Calculated properties

formula; case; method; ¹⁴N A-tensor eigenvalue of smallest magnitude [MHz]; ¹⁴N HFC principal value Aii (second largest in magnitude) [MHz]; ¹⁴N HFC tensor principal value of greatest magnitude [MHz]; core-polarization contribution to the ¹⁴N isotropic hyperfine coupling constant [MHz]
aluminum nitride; Li-on-Al substitution paired with an O-on-N substitution, charge 0, spin 1/2, about Cs symmetry, nucleus: N with 3 Al at 1.89 Å and 1 Li at 2.35 Å, with the most spin; HSE06; -13.4; -13.4; 89.9; -34.0